Simulation summary

According to sX-LDA, a Li4UO5(110) slab (I4/m) (4.7 Å film) has an ionization potential of 6.51 eV.
At the r²SCAN level, a two-dimensional crystal of MoVS4 shows a work function of 6.14 eV.
At the GGA-PBEsol level, SrPdTe (I41md) shows a lowest zone-center optical phonon frequency (negative if imaginary) of 45.55 cm^-1.
According to v2-sregTM, 6R-TaSe2 has a D(E) averaged from about 0.4 eV below to about 0.4 eV above E_F of 0.547 states/eV per atom.
According to GGA-PBEsol, an Y4Ru3Ni(100) slab (I4/mmm) (7.1 Å film) has an E_surf of 1.68 J/m^2.
At the BEEF-vdW level, the (100) surface of Sr2Ti2Bi2OF2 (I4/mmm) (4.1 Å film) (remark: doubtful: it includes the strain energy of another functional's geometry) shows an E_surf of 0.72 J/m^2.
According to r²SCAN+D3(BJ), an In5AlAs6(10-10) slab (P31m) (19.1 Å film) has an ionization potential of 5.12 eV.
According to LDA, sulfur-site phosphorus (site 2 of 4) in In3Ga5Se4S4 (P1) (1 in 8) (remark: doubtful) has a total magnetic moment per cell of 0.496 μB and a largest single-site spin moment (m_max) of 0.105 μB.
According to GGA-PBEsol, Sc4HfCu5 (P4/mmm) has a second-order elastic constant C33 of 150.0 GPa, a second-order elastic constant C44 of 51.98 GPa, a Poisson's ratio (Voigt–Reuss–Hill average) of 0.320, a speed of sound (longitudinal, polycrystalline) of 4.853 km s⁻¹, a speed of sound (shear waves, polycrystal) of 2.498 km s⁻¹ and a Debye characteristic temperature from elastic data of 327.1 K.
According to GGA-PBEsol, a neutral F vacancy (site 2 of 3) in PtInF6 (P-1) (32-atom cell) (remark: doubtful: the average over energy may be far from the value at the Fermi level itself, and can even change the other way) has a D(E) averaged from about 0.4 eV below to about 0.4 eV above E_F of 0.278 states/eV per atom.
According to LDA, a Sc5Au4In(101) slab (P4/mmm) (6.6 Å film) has a D(E) averaged from about 0.2 eV below to about 0.2 eV above E_F of 1.051 states/eV per atom.
At the r²SCAN level, selenium-site chlorine (site 4 of 6) in BiSb3Se6 (P21/m) (1 in 24) (remark: doubtful) shows an energy of substitution of -0.25 eV.
At the MACE-MPA-0+D3(BJ) (machine-learned potential) level, MgZnBiSbN4 (Pc) (remark: doubtful: it relaxed to a cell whose proportions differ from the given one's by over 8%) shows a G_Hill of 35.58 GPa, a Young's modulus (Voigt–Reuss–Hill average) of 97.37 GPa, a maximum zone-centre phonon frequency ω_max of the modelled cell of 598.4 cm^-1, a mixing enthalpy with respect to Pmn21 Mg2BiSbN4 and Pmn21 Zn2BiSbN4 of 0.515 meV atom⁻¹, a Poisson's ratio (Voigt–Reuss–Hill average) of 0.368 and a speed of sound (longitudinal, polycrystalline) of 5.063 km s⁻¹.
According to r²SCAN, a RhInBi(110) slab (F-43m) (6.8 Å film) has a D(E) averaged from about 0.2 eV below to about 0.2 eV above E_F of 0.640 states/eV per atom.
According to GGA-PBEsol, gallium-site gold in 3R-AgGaO2 (1 in 7) has a total magnetic moment per cell of 2 μB and a largest single-site spin moment (m_max) of 0.807 μB.
At the r²SCAN+rVV10 level, a SrMn2F6(10-11) slab (P-31m) (14.0 Å film) shows a net magnetization of 1.11 μB per atom.
According to r²SCAN, a film, in (001) orientation, of La3Pt2Cu4 (about 8 Å thick ({10-11} on the underlying hexagonal axes)) has a D(E) averaged from about 0.2 eV below to about 0.2 eV above E_F of 0.648 states/eV per atom.
At the GGA-PBEsol level, a Cu2HgGeS2Se2(110) slab (Fmm2) (5.6 Å film) shows a calculated band gap of 0.78 eV.
At the r²SCAN level, tantalum-site silver in Ca2Ta2O7 (Fd-3m) (1 in 8) shows an energy of substitution of 13.08 eV.
According to rev-vdW-DF2, a Ti2NbC(110) slab (C2/m) (10.3 Å film) (remark: doubtful: it includes the strain energy of another functional's geometry) has an E_surf of 2.50 J/m^2.
At the HSE level, the (100) surface of CaRhGa3 (I4mm) (6.3 Å film) shows a D(E) averaged from about 0.2 eV below to about 0.2 eV above E_F of 0.531 states/eV per atom.
According to GGA-PBEsol, a MnFeGe(010) slab (Pmmn) (9.4 Å film) has an E_surf of 2.15 J/m^2.
At the r²SCAN+D3(BJ)-ATM level, Ca2ZrO4 (Pbam) shows an average volume per atom of 13.1 A^3/atom.
At the PET-MAD-S 1.6 (machine-learned potential) level, Hf2AsP (P63/mmc) (remark: without LO-TO splitting) shows a highest optical phonon frequency at Γ of 389 cm^-1.
At the r²SCAN level, neutral yttrium on the gallium site in Y3CuGa2Al3 (P31m) (27-atom cell) shows an average displacement of first-nearest-neighbor atoms away from the defect site of 0.111 Å and a maximum atomic displacement in the host lattice of 0.191 Å.
At the HSE level, the neutral nitrogen vacancy (site 6 of 8) in In2GaAl5N8 (Cm) (32-atom cell) (remark: doubtful: the moment doesn't fit the electron count, so bands are partly filled on this k-mesh) shows a calculated largest E_g near the Fermi energy of 2.206 eV, a calculated energy separation between the highest filled and lowest empty states of 0.000 eV, a total magnetic moment per cell of 0.500 μB and a largest single-site spin moment (m_max) of 0.032 μB.
According to HSE, a RhAuGa3(110) slab (C2/m) (4.4 Å film) has a calculated band gap of 0.00 eV.
According to GGA-PBEsol, CsMnBiCl6 (P312) (remark: without LO-TO splitting) has a highest optical phonon frequency at Γ of 250 cm^-1.
At the GGA-PBEsol level, calcium-site strontium in Ca2MgPd4Sb3 (P-4m2) (1 in 8) shows a D(E) averaged from about 0.4 eV below to about 0.4 eV above E_F of 0.468 states/eV per atom.
According to r²SCAN, Mg4La2PtCu (Amm2) has a D(E) averaged from about 0.4 eV below to about 0.4 eV above E_F of 0.559 states/eV per atom.
According to LDA, a HfWS4(100) slab (P21) (16.9 Å film) has a work function of 5.08 eV.
According to r²SCAN, the neutral zinc vacancy in Ca3ZnO4 (Cmmm) (32-atom cell) (remark: doubtful: the moment doesn't fit the electron count, so bands are partly filled on this k-mesh) has a total magnetic moment per cell of 1.873 μB and a largest single-site spin moment (m_max) of 0.288 μB.